First-principles data

Within r²SCAN, Sb impurity in ZrN [Fm-3m, #225] (element-rich limits at μi = μi(pure element) or where a vacancy formation energy reaches zero, other compounds neglected) (remark: not checked against measurements) is found to have an equilibrium activation energy of diffusion as an interstitial, from its most stable site (Zr-rich) of 9.09 eV and an equilibrium activation energy of diffusion as an interstitial, from its most stable site (N-rich) of 10.42 eV.
Cd impurity in TaC [Fm-3m, #225] (element-rich limits at μi = μi(pure element) or where a vacancy formation energy reaches zero, other compounds neglected) was studied in r²SCAN (remark: not checked against measurements), where its equilibrium activation energy of diffusion as an interstitial, from its most stable site (Ta-rich) equals 10.78 eV and its equilibrium activation energy of diffusion as an interstitial, from its most stable site (C-rich) equals 11.41 eV.
Within r²SCAN, Zn impurity in HfC [Fm-3m, #225] (element-rich limits at μi = μi(pure element) or where a vacancy formation energy reaches zero, other compounds neglected) (remark: not checked against measurements) is found to have an equilibrium activation energy of diffusion as an interstitial, from its most stable site (Hf-rich) of 5.45 eV and an equilibrium activation energy of diffusion as an interstitial, from its most stable site (C-rich) of 4.00 eV.
Within optB86b-vdW on r²SCAN geometries, Ir impurity in TaN [P-62m, #189] (element-rich limits at μi = μi(pure element) or where a vacancy formation energy reaches zero, other compounds neglected) (remark: not checked against measurements; may not be converged with the cell's size; this route is in doubt) is found to have an equilibrium activation energy of diffusion as an interstitial, from its most stable site (Ta-rich) of 6.68 eV and an equilibrium activation energy of diffusion as an interstitial, from its most stable site (N-rich) of 9.37 eV.
Dissolved Ir in ZrB2 [P6/mmm] (rich limits set by the pure elements or spontaneous vacancies, ignoring other compounds) was studied in optB86b-vdW on r²SCAN geometries (remark: not checked against measurements; may not be converged with the cell's size; this route is in doubt), where its equilibrium activation energy of diffusion as an interstitial, from its most stable site (Zr-rich) equals 8.35 eV and its equilibrium activation energy of diffusion as an interstitial, from its most stable site (B-rich) equals 9.08 eV.
Dissolved Mg in HfB2 [P6/mmm] (rich limits set by the pure elements or spontaneous vacancies, ignoring other compounds) was studied in PBEsol on r²SCAN geometries (remark: not checked against measurements; may not be converged with the cell's size; this route is in doubt), where its equilibrium activation energy of diffusion as an interstitial, from its most stable site (Hf-rich) equals 10.87 eV and its equilibrium activation energy of diffusion as an interstitial, from its most stable site (B-rich) equals 14.11 eV.
Ti impurity in VN [P-6m2, #187] (element-rich limits at μi = μi(pure element) or where a vacancy formation energy reaches zero, other compounds neglected) was studied in optB86b-vdW on r²SCAN geometries (remark: not checked against measurements; this route is in doubt), where its equilibrium activation energy of diffusion as an interstitial, from its most stable site (V-rich) equals 10.02 eV and its equilibrium activation energy of diffusion as an interstitial, from its most stable site (N-rich) equals 12.76 eV.
Within RPBE on r²SCAN geometries, Ta impurity in RhSi [Pnma, #62] (element-rich limits at μi = μi(pure element) or where a vacancy formation energy reaches zero, other compounds neglected) (remark: not checked against measurements) is found to have an equilibrium activation energy of diffusion as an interstitial, from its most stable site (Rh-rich) of 4.20 eV and an equilibrium activation energy of diffusion as an interstitial, from its most stable site (Si-rich) of 4.37 eV.
Within r²SCAN, Os impurity in NiSi [Pnma, #62] (element-rich limits at μi = μi(pure element) or where a vacancy formation energy reaches zero, other compounds neglected) (remark: not checked against measurements) is found to have an equilibrium activation energy of diffusion as an interstitial, from its most stable site (Ni-rich) of 4.06 eV and an equilibrium activation energy of diffusion as an interstitial, from its most stable site (Si-rich) of 5.01 eV.
Within RPBE on r²SCAN geometries, dissolved Os in RuSi [Pm-3m] (rich limits set by the pure elements or spontaneous vacancies, ignoring other compounds) (remark: not checked against measurements) is found to have an equilibrium activation energy of diffusion as an interstitial, from its most stable site (Ru-rich) of 8.16 eV and an equilibrium activation energy of diffusion as an interstitial, from its most stable site (Si-rich) of 8.63 eV.
V impurity in IrSi [Pnma, #62] (element-rich limits at μi = μi(pure element) or where a vacancy formation energy reaches zero, other compounds neglected) was studied in PBEsol on r²SCAN geometries (remark: not checked against measurements), where its equilibrium activation energy of diffusion as an interstitial, from its most stable site (Ir-rich) equals 3.31 eV and its equilibrium activation energy of diffusion as an interstitial, from its most stable site (Si-rich) equals 4.18 eV.
Dissolved V in IrO2 [P42/mnm] (rich limits set by the pure elements or spontaneous vacancies, ignoring other compounds) was studied in PBEsol on r²SCAN geometries (remark: not checked against measurements), where its equilibrium activation energy of diffusion as an interstitial, from its most stable site (Ir-rich) equals 4.81 eV and its equilibrium activation energy of diffusion as an interstitial, from its most stable site (O-rich) equals 7.46 eV.
In impurity in Mo2C [Pbcn, #60] (element-rich limits at μi = μi(pure element) or where a vacancy formation energy reaches zero, other compounds neglected) was studied in PBEsol on r²SCAN geometries (remark: not checked against measurements), where its equilibrium activation energy of diffusion as an interstitial, from its most stable site (Mo-rich) equals 5.53 eV and its equilibrium activation energy of diffusion as an interstitial, from its most stable site (C-rich) equals 5.83 eV.
Within optB86b-vdW on r²SCAN geometries, Zn impurity in Nb4N3 [I4/mmm, #139] (element-rich limits at μi = μi(pure element) or where a vacancy formation energy reaches zero, other compounds neglected) (remark: not checked against measurements; this route is in doubt) is found to have an equilibrium activation energy of diffusion as an interstitial, from its most stable site (Nb-rich) of 4.86 eV and an equilibrium activation energy of diffusion as an interstitial, from its most stable site (N-rich) of 6.87 eV.